Computed values

* monoclinic HfO2 (P21/c), Cr on Hf's site, charge 0, spin 1, about C1 symmetry: HSE net unpaired spin on all chromium atoms combined 2.07 electrons, net unpaired spin on all hafnium atoms combined 0.02 electrons, net unpaired spin on all oxygen atoms combined -0.09 electrons